Calculations on a 6-atom Pd cluster on θ-TaN(0001), with a full layer of NH in the places of the next N (lowest form found, unreacted with the surface) with GGA-PBEsol (remark: the same calculation in r2SCAN+rVV10 missed its lab check; a larger cell may hold a lower, longer shape; rests on an intact structure that is metastable against reacting with the surface; an idealized termination) yield an energy to split into supported clusters of 4 and 2 atoms of 2.68 eV.
Calculations on Ag_6 adsorbed on the (2×1) O/Mo(110) surface with 0.50 ML O in triply coordinated sites (putative global minimum, unreacted with the surface) with GGA-PBEsol (remark: the same calculation in r2SCAN+rVV10 missed its lab check; a larger cell may hold a lower, longer shape; rests on an intact structure that is metastable against reacting with the surface) yield an energy to split into supported clusters of 4 and 2 atoms of -0.10 eV.